Calculated properties

PET-OMat-S (machine-learned potential) run on orthorhombic Ti3W2VN6 (titanium tungsten vanadium nitride) (Amm2) finished: shear modulus (Hill average) = 158.6 GPa, Young's modulus (Hill average) = 404.1 GPa, Poisson's ratio (Hill average) = 0.274, longitudinal speed of sound in a polycrystal = 7.411 km/s, transverse speed of sound in a polycrystal = 4.134 km/s, elastic Debye temperature = 643.9 K